Simulation summary

[r²SCAN+rVV10] Ru(0001) (clean surface), reaction Hf(MeCp)2Me(OMe) → C14H19HfO* + H* (by C-H scission; Hf(MeCp)2Me(OMe) = methoxo(methyl)bis(methylcyclopentadienyl)hafnium) at a full inhibitor layer of bis(dimethylamino)dimethylsilane (bound by SiMe2(NMe2)2 → SiC6H17N2* + ½ H2; 1.9 per nm²), simulation cell cross-section 1.57 nm² (remark: the inhibitors move aside, over an unknown barrier): QTAIM charge of the reacting C atom at the transition state = -0.14 e, QTAIM charge of the reacting H atom at the transition state = -0.05 e